Simulation summary

Task: estimate the DFT-PBEsol result for the neutral carbon interstitial in Zr4NiS8 in C2/m (26-atom cell, μi = μi(pure element)).
Answer: defect formation enthalpy ΔHf 5.0 eV

Task: estimate the DFT-r2SCAN result for Sr2CaTaO6 in C2/m.
Answer: D(E) averaged from about 0.4 eV below to about 0.4 eV above EF 0.957 states/eV per atom

Q: What does MACE-MPA-0 (machine-learned potential) give for the (110) surface of HfTi3Cu2 in P4mm (6.3 Å film)?
A: The surface energy per unit area is 1.7 J/m2.

Q: What does TASK give for Ca2HgBr6 in C2/m?
A: The electron band mass is 0.64 m_e.

Q: What does DFT-PBEsol give for a neutral vanadium self-interstitial in Ti5VAlC3 in R3m (periodic cell with 40 atoms)?
A: The max. displacement of host atoms is 1.671 angstrom.

Task: estimate the AM05 result for Sc2Cu2In(101) surface in P4/mbm (12.3 Å thick).
Answer: work function φ 2.9 eV

Task: estimate the HISS result for ordered In0.2Ga0.8As0.8Sb0.2 in Cm.
Answer: calculated Eg^dir 1.038 eV

Task: estimate the DFT-r2SCAN result for Pd5Au2Zn2 in C2/m.
Answer: minimum atomic pair distance r_min 2.618 angstrom

Task: estimate the DFT-r2SCAN result for Co3PtNi2 in C2/m.
Answer: lattice constant a 8.480 angstrom, unit-cell parameter b 2.609 angstrom, unit-cell parameter c 6.911 angstrom, density ρ 11.67 g/cm³, mean nearest-neighbour (NN) spacing 2.447 angstrom and conventional unit-cell parameter β 114.4 °

Task: estimate the DFT-r2SCAN result for Mg2Al3GaGe2N8 in Cm.
Answer: mean Ga–neighbor distance (4 nearest neighbors) 1.962 angstrom and mean Al–neighbor distance (4 nearest neighbors) 1.910 angstrom

Q: What does PET-OMat-S (machine-learned potential) give for ZrNbVGe6 in P2?
A: The S-wave velocity of the polycrystalline material is 3.329 km s⁻¹ and the Debye temperature (elastic) is 430.7 K.

Q: What does DFT-r2SCAN give for manganese substituting for nickel (site 3 of 3) in IrCo8Ni3 in P3m1 (doped with 11.1% manganese)?
A: The D(E) averaged from about 0.4 eV below to about 0.4 eV above EF is 0.819 states/eV per atom, the near-EF spin polarization is -59.61 %, the total spin magnetic moment of the cell is 54.27 μB and the highest spin magnetic moment among all atomic sites is 3.562 μB.